Simulation summary

crystal & symmetry & system & functional & remark & result & experimental value \\
\hline
NaGaSi & P63/mmc & - & B3PW91 & - & calculated smallest direct gap 1.369 eV & - \\
MgHg$_{3}$Se$_{4}$ & P$\bar{4}$3m, No. 215 & - & r²SCAN+rVV10 & doubtful: the gap is so narrow that the bands may be inverted & hole mass (harmonic mean over directions) 0.092 m_e & - \\
Fe$_{2}$Ni$_{3}$Pt & P4/mmm, No. 123 & - & PBEsol+DMFT & - & largest lasting moment of a d shell in the paramagnet 2.331 μB; largest instantaneous moment of a d shell 2.648 μB & - \\
NaInTiF$_{6}$ & P312, No. 149 & - & HISS & doubtful & hole mass (harmonic mean over directions) 1.967 m_e & - \\
Rb$_{4}$SeTe & P4/mmm, No. 123 & - & HSE06 & - & calculated band gap 2.62 eV & - \\
Ba$_{2}$TiMnSe$_{6}$ & P$\bar{3}$m1, No. 164 & +0.75% equibiaxial strain in (0001) & SevenNet-l3i5 (machine-learned potential) & not the ground state & volume 26.3 Å³ per atom & - \\
CuAgZnSiSTe$_{3}$ & P1, No. 1 & -1.6% equibiaxial strain in (001) & MACE-MPA-0 (machine-learned potential) & - & energy relative to the unstrained cell 2.121 meV/atom; mean in-plane stress, positive in tension -0.808 GPa & - \\
Cd$_{4}$ZnS$_{4}$Se & R3m, No. 160 & +3.6% equibiaxial strain in (0001) & AK13 & - & calculated band gap 2.43 eV & - \\
Ti$_{4}$NiCu & P4/mmm, No. 123 & - & PBEsol & - & energy of formation -0.22 eV per atom & - \\
MgZrCd & P4/nmm, No. 129 & - & AM05 & - & density of states within about 0.2 eV of the Fermi level 0.569 states/eV per atom & - \\
Pd$_{3}$In & Pm$\bar{3}$m, No. 221 & -0.75% equibiaxial strain in (111) & PBEsol & without LO-TO splitting & top optical phonon 210 cm⁻¹ & - \\
chalcopyrite zinc tin diarsenide & - & +1% biaxial strain in (001), no Poisson relaxation & HSE06 & - & calculated band gap 0.53 eV & unstrained ZnSnAs2 (I-42d): band gap = 0.73 eV \\